Relaxed structures from a DFT study of the gas-phase oxidative addition Ir(acac)(CO)2 + PH3 → IrH(acac)(PH2)(CO)2; acac: acetylacetonate

They can include metastable forms and fragments. Learned potentials proposed many of the starting structures.

A free molecule (7 C, 10 H, 1 Ir, 4 O and 1 P atoms, singlet), relaxed in ωB97X-D3(BJ):
23
pbc="F F F"
Ir -1.382 0.875 -0.721
C 0.335 -1.281 2.731
H 1.268 -1.842 2.867
H -0.522 -1.921 2.99
H 0.321 -0.421 3.419
C 0.162 -0.774 1.319
O -0.927 -0.159 1.108
C 1.181 -1.016 0.375
H 2.067 -1.54 0.733
C 1.147 -0.7 -0.991
C 2.311 -1.088 -1.867
H 2.805 -0.166 -2.211
H 1.937 -1.613 -2.759
H 3.042 -1.718 -1.343
O 0.21 -0.1 -1.617
C -2.595 -0.524 -1.421
O -3.323 -1.275 -1.859
C -2.677 1.969 0.035
O -3.454 2.662 0.499
H -1.562 1.687 -2.059
P 0.209 2.547 -0.104
H -0.477 3.752 -0.411
H -0.075 2.645 1.287
